When a (100) slab of Mg<sub>2</sub>SnO<sub>4</sub> (magnesium orthostannate) [Pbam, orthorhombic] (7.8 Å thick film) is calculated with r²SCAN, the CBM depth below vacuum is 4.51 eV.
We ran MACE-MPA-0 (machine-learned potential) on Bi2 Li3 Na3 [P-6m2, hexagonal] and found that its bulk modulus B<sub>0</sub> is 22 GPa.
When Ga1 In1 Se1 Te1 [P3m1, trigonal] is calculated with MACE-MPA-0+D3(BJ) (machine-learned potential), the bulk modulus B<sub>0</sub> is 30 GPa.
We ran r²SCAN on a neutral Sn self-interstitial (Sn<sub>i</sub>) in S4 Sn1 Ta1 [P2/m, monoclinic] (24 atoms/cell) and found that its DOS near E<sub>F</sub> (about ±0.4 eV) is 0.311 states/eV per atom.
When PdNiSi2 [Pmm2] is calculated with r²SCAN, the average volume per atom is 12.8 Å^3/atom.
We ran SevenNet-0 (machine-learned potential) on a K1 Mo3 Te3(0001) slab [P6<sub>3</sub>/m, hexagonal] (11.4 Å thick film) and found that its E<sub>surf</sub> is 0.54 J/m2.
We ran r²SCAN on the neutral Si vacancy (VSi) (next to 2 Ge, 2 Si and 8 Ti) in Ge1 Si3 Ti4 [Fmmm, orthorhombic] (32-atom cell, μ<sub>i</sub> = μ<sub>i</sub>(pure element)) and found that its defect formation energy is 1.87 eV.
When a cuprite-type silver(I) oxide(111) slab (8.0 Å thick film) is calculated with r²SCAN, the ionization potential is 5.17 eV.